{"formula": "YRhZn", "sg": "Cmcm", "xc": "r2SCAN", "ε_1 at 633 nm": 0.78, "imaginary part of the relative permittivity at 633 nm": 15}